{"formula": "Ni3Pt", "sg": "Pm-3m", "case": "lattice parameters set to Ni3Fe values", "xc": "PBE", "remark": "doubtful", "mean Fermi velocity [10⁵ m/s]": 2.756}
{"formula": "Ba2Mn2As2O", "sg": "P63/mmc", "xc": "PET-OMat-S (machine-learned potential)", "remark": "not the ground state", "lowest optical phonon at the zone centre (negative if imaginary) [cm⁻¹]": 38.48}
{"formula": "CeNi4Cd", "sg": "F-43m", "case": "uniaxially strained by +1.5% along [001]", "xc": "r²SCAN", "calculated band gap [eV]": 0.00}
{"formula": "AuCuSn2", "sg": "P-3m1", "case": "-1.5% biaxial strain in the (0001) plane", "xc": "PBEsol", "strain normal to the (0001) plane [%]": 1.153}
{"formula": "InAlN2", "sg": "I-42d", "xc": "mBJ", "calculated band gap [eV]": 2.42, "lab value": "Al0.5In0.5N (alloy, wurtzite, P63mc): optical gap 2.56 eV (film, sputtered on sapphire, degenerate n-type 10^20-10^21 cm-3, Burstein-Moss shifted)"}
{"formula": "Li2MnCoAs2", "sg": "P-4m2", "xc": "PBEsol", "remark": "doubtful", "net magnetic moment [μB/atom]": 0.27}
{"formula": "ZnSnPAs", "sg": "P3m1", "xc": "MACE-MPA-0 (machine-learned potential)", "elastic constant C44 [GPa]": 13.70}
{"formula": "Al3GaH12", "sg": "R-3m", "xc": "SevenNet-0 (machine-learned potential)", "bulk modulus [GPa]": 26}
{"formula": "berthierite (FeSb2S4)", "sg": "Pnma", "case": "+2.4% biaxial strain in the (001) plane", "xc": "r²SCAN", "energy relative to the unstrained cell [meV/atom]": 7.860, "mean in-plane stress, positive in tension [GPa]": 2.530}
{"formula": "Sc3InN4", "sg": "Cmmm", "case": "uniaxially strained by +2% along [001]", "xc": "PBE", "mean electron effective mass [m_e]": 0.32}
{"formula": "In2Al2PSb3", "sg": "Pmm2", "xc": "SevenNet-l3i5 (machine-learned potential)", "bulk modulus [GPa]": 47}
{"formula": "PtPd2NiSi4", "sg": "Pm", "xc": "PBE", "formation energy [eV/atom]": -0.55}
{"formula": "InAl3O6", "sg": "Cm", "case": "+0.8% biaxial strain in the (001) plane", "xc": "PBEsol", "mean electron effective mass [m_e]": 0.32}
{"formula": "Li2TaSbO6", "sg": "R3", "xc": "PBEsol", "elastic Debye temperature [K]": 601.4}
{"formula": "Al4P3Sb", "sg": "Cm", "case": "+3.6% shear strain between [010] and [001]", "xc": "WC", "mean electron effective mass [m_e]": 0.32}
{"formula": "rhodochrosite (MnCO3)", "sg": "R-3c", "xc": "r²SCAN", "remark": "doubtful", "hole mass (harmonic mean over directions) [m_e]": 3.616}
{"formula": "NbSSe", "case": "free-standing 2D crystal, uniaxially strained in-plane by +4.5%, normal to a shortest lattice vector, remaining dimensions unchanged", "xc": "PBEsol", "density of states within about 0.2 eV of the Fermi level [states/eV per atom]": 0.934, "energy relative to the unstrained cell [meV/atom]": 19.11, "uniaxial stress, positive in tension [N/m]": 4.191}
{"formula": "HfZrBr8", "sg": "P2", "xc": "PET-MAD-S 1.6+D3(BJ) (machine-learned potential)", "formation energy [eV/atom]": -1.81}
{"formula": "InGaTeSe", "sg": "P2/m", "xc": "PW91", "density of states within about 0.4 eV of the Fermi level [states/eV per atom]": 0.376}
{"formula": "VSe2", "case": "sheet", "xc": "r²SCAN", "remark": "doubtful", "net magnetic moment [μB/atom]": 0.31}
{"formula": "In4P3As", "sg": "Amm2", "case": "uniaxially strained by -1% along [001]", "xc": "HSE06@PBE", "calculated smallest direct gap [eV]": 1.022}
{"formula": "TaMoC2", "sg": "P4/mmm", "xc": "LDA", "remark": "doubtful: it includes the strain energy of another functional's geometry", "formation energy [eV/atom]": -0.30}
{"formula": "In2Ga2P3As", "sg": "Pm", "xc": "PBEsol", "remark": "doubtful: the gap is so narrow that the bands may be inverted", "mean electron effective mass [m_e]": 0.05}
{"formula": "MgCdH3F", "sg": "Amm2", "case": "lattice parameters set to MgHgH3F values", "xc": "HSE06+D3(BJ)", "calculated smallest direct gap [eV]": 3.404}
{"formula": "SnF2", "sg": "Fm-3m", "case": "lattice parameters set to PbF2 values", "xc": "HSE06@PBE", "calculated smallest direct gap [eV]": 4.536}
{"formula": "AgSbOS", "sg": "P3m1", "xc": "MACE-MPA-0 (machine-learned potential)", "remark": "doubtful: it relaxed to a cell whose proportions differ from the given one's by over 8%", "lowest optical phonon at the zone centre (negative if imaginary) [cm⁻¹]": -67.88}
{"formula": "RuFeGa2", "sg": "P4/mmm", "case": "at 6 gigapascals", "xc": "PBE", "lattice constant a [Å]": 2.960, "lattice constant c [Å]": 5.840, "density [g/cm³]": 9.618, "mean distance to the nearest neighbour [Å]": 2.539, "mean distance from the Ga site to its 14 nearest neighbours [Å]": 2.721}
{"formula": "HfPtNi2Si4", "sg": "Pm", "xc": "r²SCAN", "calculated band gap [eV]": 0.00}
{"formula": "Cd2CrMnO5", "sg": "Ima2", "xc": "PBE+U", "calculated gap between filled and empty bands at the mesh's k-points, which can be wider than the band gap (0 if under 0.1 eV) [eV]": 0.00}
{"formula": "InAl2NAs2", "sg": "Imm2", "xc": "r²SCAN", "density [g/cm³]": 4.687, "mean distance to the nearest neighbour [Å]": 2.258, "lattice constant a [Å]": 3.747, "lattice constant b [Å]": 3.926, "lattice constant c [Å]": 16.02, "mean distance from the N site to its 4 nearest neighbours [Å]": 2.151}
{"formula": "VSn2", "sg": "Fddd", "case": "-0.8% uniaxial strain along [010]", "xc": "LDA", "density of states within about 0.4 eV of the Fermi level [states/eV per atom]": 0.683}
{"formula": "Li4MgCr3O8", "sg": "R-3m", "xc": "r²SCAN", "net magnetic moment [μB/atom]": 0.50}